Simulation summary

Q: What does r2SCAN meta-GGA give for Ag2LaF6 (C2/m)?
A: The average Bader volume per Ag atom is 16.0 Å^3, the average Bader volume per La atom is 18.0 Å^3 and the average Bader volume per F atom is 13.5 Å^3.